Simulation summary

With r²SCAN, we obtain for ordered OsAsTe₀.₅Se₀.₅ in P1̄ a hole eff. mass (directional harmonic avg.) of 0.635 m_0.
Calculations on H₁₆O₄P₂Sn₆ in P1̄ with r²SCAN yield a hole eff. mass (directional harmonic avg.) of 1.365 m_0.
Calculations on C₉H₈ClNO₃ in P1̄ (1.5 GPa) with r2SCAN+D3(BJ) (remark: doubtful: the cell isn't fully relaxed) yield a hole eff. mass (directional harmonic avg.) of 3.775 m_0.
With TM, we obtain for IrSbTe in P2₁3 ((111) biaxial strain, ε = -1%) a hole eff. mass (directional harmonic avg.) of 0.269 m_0.
Calculations on carbon monoxide (CO) in Pnma with HSE06+D3 (remark: doubtful) yield a hole eff. mass (directional harmonic avg.) of 5.231 m_0.
With r²SCAN, we obtain for Be₄Te₅Zn in I4̄m2 a hole eff. mass (directional harmonic avg.) of 0.310 m_0.
With vdW-DF2, we obtain for As3N5 in C2/c a hole eff. mass (directional harmonic avg.) of 0.977 m_0.
With SCAN, we obtain for strontium indium oxide (SrIn₂O₄) in I4/mmm a hole eff. mass (directional harmonic avg.) of 1.653 m_0.
Calculations on Se₄Sr in C2/c with MS-PBEl yield a hole eff. mass (directional harmonic avg.) of 0.607 m_0.
Calculations on CaO₆Pb₂Ti in F4̄3m with GGA-PBEsol (remark: doubtful) yield a hole eff. mass (directional harmonic avg.) of 1.336 m_0.
Calculations on LiNbO3-type magnesium titanium trioxide ((0001) biaxial strain, ε = +1%) with AM05 yield a hole eff. mass (directional harmonic avg.) of 2.031 m_0.
Calculations on BeSe₄Zn₃ in P4̄3m (+3% [001] uniaxial strain, lateral dimensions fixed) with GLLB-SC yield a hole eff. mass (directional harmonic avg.) of 0.363 m_0.
With r²SCAN, we obtain for cadmium silicon diphosphide (CdSiP₂) in I4̄2d ((001) biaxial strain, ε = +1.5%) a hole eff. mass (directional harmonic avg.) of 0.287 m_0, an energy relative to the unstrained structure of 2.976 meV per atom and an average of the two in-plane principal stresses (tension taken as positive) of 1.469 GPa. Experiment gives unstrained CdSiP2 (chalcopyrite, I-42d) a hole mass of 0.7 m_e.
Calculations on Ba3OS2 in P-3m1 (P3m1 order with 17% unlike pairs) with GGA-PBEsol yield a hole eff. mass (directional harmonic avg.) of 0.725 m_0, a Voigt–Reuss–Hill shear modulus of 24.03 GPa, an aggregate Young's modulus Y (VRH) of 62.56 GPa, a C11 of 77.22 GPa, a C12 of 42.33 GPa and a C13 of 38.76 GPa.
With AM05, we obtain for Ba3ZnS4 in R-3c a hole eff. mass (directional harmonic avg.) of 0.638 m_0.
With PBEsol+D3(BJ), we obtain for C₁₈H₁₀I₂N₂ in P2₁/c a hole eff. mass (directional harmonic avg.) of 2.643 m_0.
With HSE, we obtain for KRhSe2 in R-3m (-2% uniaxial strain along [0001]) (remark: doubtful) a hole eff. mass (directional harmonic avg.) of 1.298 m_0.
Calculations on Ca₈H₈SeTe₃ in C2/m with r²SCAN (remark: doubtful) yield a hole eff. mass (directional harmonic avg.) of 0.551 m_0.
Calculations on RbKCu2C4 in P-4m2 (at 6 GPa) with rSCAN yield a hole eff. mass (directional harmonic avg.) of 2.573 m_0.
With GGA-PBEsol, we obtain for ordered Cs₀.₅K₂.₅P in P3m1 (in the unit cell of RbK₅P₂) (remark: doubtful: the gap is so narrow that the bands may be inverted) a hole eff. mass (directional harmonic avg.) of 1.937 m_0.
Calculations on BeCd₃S₄ in I4̄2m with GGA-PBEsol yield a hole eff. mass (directional harmonic avg.) of 0.368 m_0, a Voigt–Reuss–Hill shear modulus of 24.78 GPa, an aggregate Young's modulus Y (VRH) of 66.48 GPa, a C11 of 91.23 GPa and a C12 of 59.55 GPa.
Calculations on B7N2P3As2 in R3m with HLE16 yield a hole eff. mass (directional harmonic avg.) of 0.372 m_0.
Calculations on Al₂GeS in I4̄2d (2 GPa) with optB88-vdW yield a hole eff. mass (directional harmonic avg.) of 0.555 m_0.
Calculations on AsHSr in R3m ((0001) biaxial strain, ε = +0.75%) with r2SCAN-L yield a hole eff. mass (directional harmonic avg.) of 0.305 m_0, a median optical transition energy E_med of 4.354 eV, an energy relative to the unstrained structure of 0.435 meV per atom and an average of the two in-plane principal stresses (tension taken as positive) of 0.554 GPa.
Calculations on AgAuCaSeSiTe₃ in P1 with GGA-PBEsol yield a hole eff. mass (directional harmonic avg.) of 0.434 m_0.
With GGA-PBEsol, we obtain for Ag₂Rb₂Se₄Sn in C222 a hole eff. mass (directional harmonic avg.) of 0.287 m_0 and a median optical transition energy E_med of 4.435 eV.
With GGA-PBEsol, we obtain for CsGe₂PdRb in P6̄m2 a hole eff. mass (directional harmonic avg.) of 0.565 m_0, a Voigt–Reuss–Hill shear modulus of 7.29 GPa, an aggregate Young's modulus Y (VRH) of 19.28 GPa and a Poisson's ratio from the Hill-averaged bulk and shear moduli of 0.323.
Calculations on Sr2UCdO6 in Fm-3m with GGA-PBEsol (remark: doubtful) yield a hole eff. mass (directional harmonic avg.) of 1.144 m_0.
Calculations on Pb6SSe4Te in P3m1 with LDA (remark: doubtful) yield a hole eff. mass (directional harmonic avg.) of 0.128 m_0.
Calculations on carbon dioxide (CO₂) in P4₂/mnm with rVV10 (remark: doubtful) yield a hole eff. mass (directional harmonic avg.) of 3.181 m_0.
With LMBJ, we obtain for SrAgTeCl in P4/nmm a hole eff. mass (directional harmonic avg.) of 0.724 m_0.
With PBEsol+D3(BJ), we obtain for Br₈C₁₀ in P2₁/c a hole eff. mass (directional harmonic avg.) of 1.566 m_0.